First-principles data

FePtAu2 in P4mm was studied in r²SCAN, where its modulus of rigidity (G) equals 39.4 GPa, its Young modulus equals 110 GPa, its negative ratio of transverse to axial strain equals 0.39, its ρ equals 17 g/cm^3, its modulus of hydrostatic compression equals 173 GPa and its A^U equals 0.48.

Within r²SCAN, Ca2Pt2InGa3 in Cm is found to have a modulus of rigidity (G) of 34.5 GPa, a Young modulus of 89.2 GPa, a negative ratio of transverse to axial strain of 0.29, a ρ of 8.26 g/cm^3, a modulus of hydrostatic compression of 66.6 GPa and an A^U of 1.1.

NiRhF6 in R-3 was studied in r2SCAN+U, where its modulus of rigidity (G) equals 34.0 GPa, its Young modulus equals 81.5 GPa, its negative ratio of transverse to axial strain equals 0.20, its ρ equals 4.81 g/cm^3, its modulus of hydrostatic compression equals 42.0 GPa and its A^U equals 2.5.

LaRh2SbP in P4/nmm was studied in r²SCAN, where its modulus of rigidity (G) equals 62.1 GPa, its Young modulus equals 162 GPa, its negative ratio of transverse to axial strain equals 0.30, its ρ equals 8.51 g/cm^3, its modulus of hydrostatic compression equals 137 GPa and its A^U equals 0.03.

Within r²SCAN, CaCoAs in P4/nmm is found to have a modulus of rigidity (G) of 48.7 GPa, a Young modulus of 117 GPa, a negative ratio of transverse to axial strain of 0.20, a ρ of 5.08 g/cm^3, a modulus of hydrostatic compression of 65.4 GPa and an A^U of 0.27.

Within r2SCAN+rVV10, C16H20N4O4 in P-1 is found to have a modulus of rigidity (G) of 4.8 GPa, a Young modulus of 12.8 GPa, a negative ratio of transverse to axial strain of 0.35, a ρ of 1.39 g/cm^3, a modulus of hydrostatic compression of 10.3 GPa and an A^U of 6.8.

Within r²SCAN, TaW3 in Cmcm is found to have a modulus of rigidity (G) of 130 GPa, a Young modulus of 338 GPa, a negative ratio of transverse to axial strain of 0.31, a ρ of 18.6 g/cm^3, a modulus of hydrostatic compression of 292 GPa and an A^U of 0.08.

In experiments on BaCO3 (witherite, Pnma), the density is 4.2865 g/cm³ and the bulk modulus is 50.4 GPa (single crystal, 298 K, high-pressure X-ray diffraction). Within r²SCAN, BaCO3 in Pmmn is found to have a modulus of rigidity (G) of 23.3 GPa, a Young modulus of 62.6 GPa, a negative ratio of transverse to axial strain of 0.34, a ρ of 4.93 g/cm^3, a modulus of hydrostatic compression of 62.6 GPa and an A^U of 7.3.

Within r2SCAN+rVV10, TlInP2Se6 in P-1 is found to have a modulus of rigidity (G) of 12.7 GPa, a Young modulus of 32.0 GPa, a negative ratio of transverse to axial strain of 0.26, a ρ of 5.33 g/cm^3, a modulus of hydrostatic compression of 20.4 GPa and an A^U of 1.8.

Within r²SCAN, YCu5 in F-43m is found to have a modulus of rigidity (G) of 35.8 GPa, a Young modulus of 97.8 GPa, a negative ratio of transverse to axial strain of 0.37, a ρ of 7.95 g/cm^3, a modulus of hydrostatic compression of 121 GPa and an A^U of 0.03.

Within r²SCAN, La8CuIn2 in C2/m is found to have a modulus of rigidity (G) of 15.1 GPa, a Young modulus of 40.1 GPa, a negative ratio of transverse to axial strain of 0.33, a ρ of 6.66 g/cm^3, a modulus of hydrostatic compression of 38.0 GPa and an A^U of 0.73.

Within r²SCAN, BiAl(PO4)2 in C2/m is found to have a modulus of rigidity (G) of 69.4 GPa, a Young modulus of 172 GPa, a negative ratio of transverse to axial strain of 0.24, a ρ of 5.04 g/cm^3, a modulus of hydrostatic compression of 101 GPa and an A^U of 0.64.

Dy5NiPb3 in P63/mcm was studied in r²SCAN, where its modulus of rigidity (G) equals 36.3 GPa, its Young modulus equals 91.7 GPa, its negative ratio of transverse to axial strain equals 0.26, its ρ equals 10.3 g/cm^3, its modulus of hydrostatic compression equals 62.9 GPa and its A^U equals 0.14.

ErCoC2 in Amm2 was studied in r²SCAN, where its modulus of rigidity (G) equals 107 GPa, its Young modulus equals 270 GPa, its negative ratio of transverse to axial strain equals 0.26, its ρ equals 8.98 g/cm^3, its modulus of hydrostatic compression equals 177 GPa and its A^U equals 0.46.

Within r²SCAN, Zr3Sn in Cmcm is found to have a modulus of rigidity (G) of 46.3 GPa, a Young modulus of 121 GPa, a negative ratio of transverse to axial strain of 0.31, a ρ of 7.29 g/cm^3, a modulus of hydrostatic compression of 103 GPa and an A^U of 0.47.

YZrIn6 in P4/mmm was studied in r²SCAN, where its modulus of rigidity (G) equals 24.9 GPa, its Young modulus equals 66.8 GPa, its negative ratio of transverse to axial strain equals 0.34, its ρ equals 7.70 g/cm^3, its modulus of hydrostatic compression equals 69.8 GPa and its A^U equals 0.01.